Rb2C2O4 (Pbam); DFT (r2SCAN); shortest C–O bond length 1.26 Å; shortest Rb–O bond length 2.95 Å
C10H10BrClN2OS (P-1); r²SCAN+rVV10; shortest H–N bond length 1.03 Å; shortest C–H bond length 1.08 Å; shortest C–O bond length 1.23 Å; shortest C–N bond length 1.33 Å; nearest-neighbour spacing d(C–C) 1.38 Å; shortest C–S bond length 1.68 Å
KPbSnBr5 (C2/c); r²SCAN+rVV10; shortest Sn–Br bond length 2.74 Å; shortest Pb–Br bond length 2.98 Å; shortest K–Br bond length 3.26 Å
PmBr2Cl (Cmcm); r²SCAN+rVV10; shortest Pm–Cl bond length 2.74 Å; shortest Pm–Br bond length 3.00 Å
(O2)Sb(Cl2)F6 (P-1); r²SCAN+rVV10; nearest-neighbour spacing d(O–O) 1.17 Å; shortest Sb–F bond length 1.89 Å; nearest-neighbour spacing d(Cl–Cl) 1.94 Å
Li8OBr3Cl3 (R-3m); DFT (r2SCAN); shortest Li–O bond length 1.94 Å; shortest Li–Cl bond length 2.51 Å; shortest Li–Br bond length 2.65 Å
V2Cr4Ge3C3 (C2/c); DFT (r2SCAN); shortest Cr–C bond length 2.01 Å; shortest V–C bond length 2.03 Å; shortest Cr–Ge bond length 2.57 Å
NiZn8 (I4/mmm); DFT (r2SCAN); nearest-neighbour spacing d(Zn–Zn) 2.61 Å; shortest Ni–Zn bond length 2.62 Å
MgCu2-type CeAl2; DFT (r2SCAN); nearest-neighbour spacing d(Al–Al) 2.83 Å; shortest Ce–Al bond length 3.31 Å
CeZnSi (P-6m2); DFT (r2SCAN); shortest Zn–Si bond length 2.41 Å; shortest Ce–Si bond length 3.23 Å
CsRbF3 (Cm); DFT (r2SCAN); nearest-neighbour spacing d(F–F) 1.94 Å; shortest Rb–F bond length 2.78 Å; shortest Cs–F bond length 2.89 Å
AgAuV2S4 (P-3m1); DFT (r2SCAN); shortest Au–S bond length 2.33 Å; shortest V–S bond length 2.36 Å; shortest Ag–S bond length 2.40 Å
MoCu5 (P4/mmm); DFT (r2SCAN); nearest-neighbour spacing d(Cu–Cu) 2.52 Å; nearest-neighbour spacing d(Mo–Mo) 2.55 Å
Tl2ReO2F4 (C2/m); r²SCAN+rVV10; shortest Re–O bond length 1.77 Å; shortest Re–F bond length 1.95 Å; shortest Tl–O bond length 2.84 Å
Sc4CO2N (I4/mmm); DFT (r2SCAN); shortest Sc–C bond length 2.24 Å; shortest Sc–N bond length 2.24 Å; shortest Sc–O bond length 2.24 Å
RbCu2ThCl8 (P-1); r²SCAN+rVV10; shortest Cu–Cl bond length 2.23 Å; shortest Th–Cl bond length 2.63 Å; shortest Rb–Cl bond length 3.35 Å